Computed values

Compound & Symmetry & Method & Remark & Energy of mixing from TaNb2Mo3 and TaNb2W3 in the P2/m structure [meV/atom] \\
\hline
monoclinic Ta$_2$Nb$_4$MoW$_5$ & Cm & WC & doubtful: it includes the strain energy of another functional's geometry & -0.525 \\